Al2CuTe3I (Cm, #8); r2SCAN+rVV10; density: 4.87 g/cm3; energy above the convex hull of competing phases: 23 meV/atom; E_coh per atom: 3.42 eV atom⁻¹
MgIn2Te3 (Immm); PBEsol; calculated energy band gap: 0.00 eV